B3 AlAs, C–vacancy defect pair (C_As–V_As) / hybrid DFT (HSE06) (remark: shallow levels aren't counted) / highest stable charge 2 e / lowest stable charge -2 e
S₂Se₃Sn₄(201̄) (C2/m), outermost layer Se, subsurface Sn / r2SCAN+rVV10 / work function 4.61 eV
SSeSi (P2₁/c), F-on-Se substitution (F_Se), in the growth regime where the defect forms most readily / r2SCAN+rVV10 with HSE06 band edges / formation energy with Fermi level in mid gap 1.74 eV
Zn₀.₃₆₄Cd₀.₆₃₆S (F4̄3m), randomly substituted solid solution / hybrid DFT (HSE06) / calculated band gap with spin-orbit coupling 2.41 eV / calculated gap bowing 0.61 eV